With LDA, we obtain for monoclinic O₉Pb₃SnTiZr (space group Pm) an E_mix (ref. Pb₃ZrTi₂O₉ and Pb₃ZrSn₂O₉, both Pm) of -0.738 meV/atom.